Simulation summary

1. zinc(II) oxide, Ga–N complex (Ga_Zn–N_O), charge +1, spin 1/2, about Cs symmetry, nucleus: Zn with 3 O at 1.96 to 1.99 Å and 1 N at 2.00 Å, 2.0 Å from the atom with the most spin, mean of 2 alike: r²SCAN on HSE06 geometries quadrupole coupling eQVzz/h of ⁶⁷Zn 9.09 MHz, net spin on the atom (in its Voronoi cell) 0.024 electrons